First-principles data

r2SCAN on HSE06 geometries predicts that B on Mg's site next to interstitial H in MgO (Fm-3m) (charge +1, spin 1/2, about Cs symmetry, nucleus: Mg with 6 O at 2.03 to 2.12 Å and 1 B at 2.52 Å, 2.52 Å from the atom with the most spin, mean of 2 alike) (remark: this charge is never the stable one; the isotropic part lacks core polarization) has an A_iso(²⁵Mg) of -1.75 MHz and a ²⁵Mg axial hyperfine parameter b (A∥ = a + 2b) of -0.14 MHz.